| formula | space group | system | functional | result |
|---|---|---|---|---|
| Zr4NiGe | I422 | - | LDA | density of states within about 0.2 eV of the Fermi level 1.183 states/eV per atom |
| MnCo2Pt intermetallic | P4/mmm, tetragonal | - | r²SCAN | density of states within about 0.2 eV of the Fermi level 0.567 states/eV per atom; mean Fermi velocity 4.802 10⁵ m/s; spin polarisation near the Fermi level -48.35 %; largest spin moment on one atom 3.843 μB |
| Y3PdAg2 intermetallic | P4/mmm, tetragonal | at 0.5 GPa | r²SCAN+SOC | density of states within about 0.2 eV of the Fermi level 0.670 states/eV per atom |
| Ge6SiC | R3m, rhombohedral | -0.5% uniaxial strain along [0001] | HISS | density of states within about 0.2 eV of the Fermi level 0.038 states/eV per atom; energy relative to the unstrained cell 0.305 meV/atom; uniaxial stress, positive in tension -1.054 GPa |